{"compound": "AlTa₃", "space_group": "Cmcm, orthorhombic", "system": "(0 1 0)-oriented surface, t_film = 4.7 Å", "method": "hybrid DFT (HSE06)", "density of states within about 0.2 eV of the Fermi energy [states/eV per atom]": 0.680}
{"compound": "Al₄Rh₅Zr", "space_group": "P4/mmm, tetragonal", "method": "HISS", "density of states within about 0.2 eV of the Fermi energy [states/eV per atom]": 0.167}
{"compound": "SeTi", "space_group": "P6̄m2, hexagonal", "system": "(112̄0)-oriented surface, t_film = 8.4 Å", "method": "DFT (r2SCAN)", "density of states within about 0.2 eV of the Fermi energy [states/eV per atom]": 0.608}
{"compound": "Zr2Pt3Si4", "space_group": "Cmce", "system": "(110) surface, 5.1 Å film", "method": "DFT (PBEsol)", "density of states within about 0.2 eV of the Fermi energy [states/eV per atom]": 0.507}
{"compound": "Fe₃RuTa₂", "space_group": "P6₃/mmc, hexagonal", "system": "(101̄0)-oriented surface, t_film = 12.4 Å", "method": "DFT (PBEsol)", "remark": "doubtful", "density of states within about 0.2 eV of the Fermi energy [states/eV per atom]": 1.189, "spin polarization P close to the Fermi level [%]": -16.20, "maximum atom-resolved spin moment [Bohr magnetons]": 2.222}
{"compound": "NbWMo4", "space_group": "Cmm2", "system": "(100) surface, 9.5 Å film", "method": "r2SCAN+SOC", "density of states within about 0.2 eV of the Fermi energy [states/eV per atom]": 0.790}
{"compound": "Co₄Mn", "space_group": "I4/m, tetragonal", "system": "(1 1 0)-oriented surface, t_film = 7.7 Å", "method": "HSE12", "density of states within about 0.2 eV of the Fermi energy [states/eV per atom]": 0.186, "spin polarization P close to the Fermi level [%]": 12.34, "maximum atom-resolved spin moment [Bohr magnetons]": 4.022}
{"compound": "HfTe₆TiZr", "space_group": "Cm, monoclinic", "system": "2D slab, 2-layer", "method": "r2SCAN+rVV10", "density of states within about 0.2 eV of the Fermi energy [states/eV per atom]": 0.277}
{"compound": "Ag₄Cu₃", "space_group": "C2/m, monoclinic", "system": "(1 0 0)-oriented surface, t_film = 9.4 Å", "method": "DFT (r2SCAN)", "density of states within about 0.2 eV of the Fermi energy [states/eV per atom]": 0.293}
{"compound": "AuCu₂Rh", "space_group": "P4/mmm, tetragonal", "system": "(1 1 0)-oriented surface, t_film = 3.9 Å", "method": "TM", "density of states within about 0.2 eV of the Fermi energy [states/eV per atom]": 1.408}
{"compound": "CoCu₂Pt", "space_group": "P4mm, tetragonal", "method": "HISS", "density of states within about 0.2 eV of the Fermi energy [states/eV per atom]": 0.320, "spin polarization P close to the Fermi level [%]": -33.92, "maximum atom-resolved spin moment [Bohr magnetons]": 2.369}
{"compound": "TaCo2NiSi5", "space_group": "P3m1", "system": "(11-20) surface, 7.6 Å film", "method": "DFT (r2SCAN)", "density of states within about 0.2 eV of the Fermi energy [states/eV per atom]": 0.452}
{"compound": "Al₅CoCuPt", "space_group": "P4mm, tetragonal", "system": "(1 1 0)-oriented surface, t_film = 6.0 Å", "method": "DFT (r2SCAN)", "density of states within about 0.2 eV of the Fermi energy [states/eV per atom]": 0.379, "spin polarization P close to the Fermi level [%]": -9.13, "maximum atom-resolved spin moment [Bohr magnetons]": 1.339}
{"compound": "AlCoCu₂", "system": "thin film exposing the (112̄0) face, with a thickness of about 8 Å", "method": "DFT (r2SCAN)", "density of states within about 0.2 eV of the Fermi energy [states/eV per atom]": 0.464, "spin polarization P close to the Fermi level [%]": -22.93, "maximum atom-resolved spin moment [Bohr magnetons]": 1.836}
{"compound": "Ge₂Pd₃SiTi₃", "space_group": "P6̄2m, hexagonal", "system": "(101̄0)-oriented surface, t_film = 11.3 Å", "method": "DFT (r2SCAN)", "density of states within about 0.2 eV of the Fermi energy [states/eV per atom]": 0.805}
{"compound": "PdRuF6", "space_group": "R-3", "system": "(10-10) surface, 7.2 Å film", "method": "optB88-vdW", "density of states within about 0.2 eV of the Fermi energy [states/eV per atom]": 0.495, "spin polarization P close to the Fermi level [%]": -59.31, "maximum atom-resolved spin moment [Bohr magnetons]": 2.031}
{"compound": "Cu₂P₂Sn", "space_group": "P3̄m1, trigonal", "system": "(112̄0)-oriented surface, t_film = 5.7 Å", "method": "hybrid DFT (HSE06)", "density of states within about 0.2 eV of the Fermi energy [states/eV per atom]": 0.428}
{"compound": "B₄Ir₄La", "space_group": "P4₂/n, tetragonal", "system": "(0 0 1)-oriented surface, t_film = 5.9 Å", "method": "rev-vdW-DF2", "density of states within about 0.2 eV of the Fermi energy [states/eV per atom]": 0.457}
{"compound": "FePt₅Zn₄", "space_group": "P4/mmm, tetragonal", "system": "(1 1 0)-oriented surface, t_film = 6.0 Å", "method": "DFT (r2SCAN)", "remark": "doubtful", "density of states within about 0.2 eV of the Fermi energy [states/eV per atom]": 0.345, "spin polarization P close to the Fermi level [%]": -41.10}
{"compound": "Ag₅AuZn₆", "space_group": "Cmmm, orthorhombic", "system": "(0 1 0)-oriented surface, t_film = 19.7 Å", "method": "DFT-LDA", "density of states within about 0.2 eV of the Fermi energy [states/eV per atom]": 0.263}
{"compound": "Ca₂MgRh₂", "space_group": "P4/mbm, tetragonal", "system": "(1 0 0)-oriented surface, t_film = 10.4 Å", "method": "DFT (PBEsol)", "density of states within about 0.2 eV of the Fermi energy [states/eV per atom]": 0.515}
{"compound": "Ba₂Rh", "space_group": "P3̄m1, trigonal", "system": "(112̄0)-oriented surface, t_film = 6.6 Å", "method": "DFT (r2SCAN)", "density of states within about 0.2 eV of the Fermi energy [states/eV per atom]": 0.813}
{"compound": "AuBaMg", "space_group": "P4/nmm, tetragonal", "method": "r2SCAN-L", "density of states within about 0.2 eV of the Fermi energy [states/eV per atom]": 0.725}
{"compound": "BaCuGa₃", "space_group": "I4mm, tetragonal", "system": "(1 0 0)-oriented surface, t_film = 4.4 Å", "method": "hybrid DFT (HSE06)", "density of states within about 0.2 eV of the Fermi energy [states/eV per atom]": 0.684}